MACE-MPA-0 (machine-learned potential) gives the (1 0 0) face of BaSrRu2O6 [I-42m] (8.3 Å thin film) a γ_surf of 0.99 J/m2.
r²SCAN gives BeZn3Se3S [R3m] a bulk modulus B0 of 72 GPa.